Computed values

tetragonal ZnCaBaN2 (space group I4mm) by AM05 (remark: doubtful) => mean electron mass 0.68 electron masses
monoclinic LuLaNa6As4 (space group C2/m) by PBEsol (remark: doubtful) => mean electron mass 0.15 electron masses
tetragonal BeNa2GeSe4 (space group I-4) by HSE06 (remark: doubtful) => mean electron mass 0.28 electron masses
hexagonal MoTe2 (molybdenum ditelluride) (space group P-6m2), sheet, 4 layers by rVV10 => mean electron mass 0.62 electron masses
Mg2ZnN2 (space group C2/m) by rev-vdW-DF2 => mean electron mass 0.18 electron masses
tetragonal Zn4Se2STe (space group I-42m) by PBEsol+D3(BJ)+U => mean electron mass 0.13 electron masses
monoclinic As4S3Te3 (space group Cm) by LDA => mean electron mass 0.16 electron masses
orthorhombic SnLiBr3 (space group Cmc21) by LDA => mean electron mass 0.70 electron masses
GaSeF (space group Pnnm) by MS-B86bl => mean electron mass 0.30 electron masses
orthorhombic ScVO4 (scandium vanadate) (space group Cmcm) by WC => mean electron mass 1.05 electron masses
rutile hafnia by r²SCAN+rVV10 => mean electron mass 0.76 electron masses
cubic HgMnRb2Cl6 (space group Fm-3m) by r²SCAN+rVV10 (remark: not the ground state) => mean electron mass 0.28 electron masses
triclinic GaAl4N3As2 (space group P1) by PBEsol (remark: doubtful) => mean electron mass 0.29 electron masses
monoclinic SnSr2S3 (space group C2/c) by HSE06 => mean electron mass 0.27 electron masses
MgSnSi2O6 (space group R3) by HSE06+D3 (remark: doubtful) => mean electron mass 1.35 electron masses
triclinic Al4Cu4Te3SeS4 (space group P1) by PBEsol => mean electron mass 0.16 electron masses
monoclinic GaAlCaBa2P4 (space group Cm) by TASK => mean electron mass 0.33 electron masses
monoclinic AgLaCaSe3 (space group P21/m) by PBEsol => mean electron mass 0.46 electron masses
trigonal Cr2MnO8 (space group P-3), sheet, 2 layers by HISS => mean electron mass 3.37 electron masses
trigonal Nb4Sr5O15 (space group P-3m1) by r²SCAN => mean electron mass 0.86 electron masses
monoclinic AlGa2InO6 (space group C2/c) by LDA (VWN) => mean electron mass 0.26 electron masses
tetragonal PbCsCl2Br (space group P4/mbm) by optB86b-vdW => mean electron mass 0.25 electron masses
orthorhombic CdMgBaPAs (space group Cmc21) by r²SCAN => mean electron mass 0.41 electron masses
monoclinic SrSiF (space group C2/m) by r²SCAN (remark: doubtful) => mean electron mass 0.29 electron masses
monoclinic Al2Ag2S3O (space group C2) by PBEsol => mean electron mass 0.28 electron masses
monoclinic GaBaLiP2 (space group C2/m) by GAM => mean electron mass 0.40 electron masses
cubic AgBC4N4 (silver tetracyanoborate) (space group P-43m) by TPSS => mean electron mass 2.63 electron masses
Si3GeS4Se4 (space group P1) by LDA => mean electron mass 1.11 electron masses
monoclinic Ag2MgSiSSe3 (space group Cm) by HSE06 => mean electron mass 0.19 electron masses
Ga10AlInSb8As4 (space group P1) by r²SCAN (remark: doubtful: the gap is so narrow that the bands may be inverted) => mean electron mass 0.03 electron masses
rhombohedral Sr2SiGeH12 (space group R-3m) by r²SCAN => mean electron mass 0.32 electron masses
Ag2HgSiSeTe3 (space group Cm) by HISS => mean electron mass 0.13 electron masses